## bare rutile SnO2(110), recoil ejection of Sn from the surface, kick along the outward normal to the Sn atom, which has 5 Sn-O bonds to the surface and lies 1.59 Å below the highest atom, 1.29 nm² cell at 0 K, one trajectory after a recoil of 16.08 eV
r2SCAN molecular dynamics results
peak pull-back force F<sub>max</sub>(Sn): 4.32 eV/Å
Sn rise at F<sub>max</sub>: 0.69 Å
ejection angle from the surface normal as the Sn clears the surface: 0 deg
in-plane E<sub>k</sub> of the Sn recoil as it escapes the surface: 0.00 eV
kinetic energy of the substrate when Sn clears the surface: 1.09 eV
greatest atomic displacement in the substrate at the instant the recoiling Sn escapes: 0.93 Å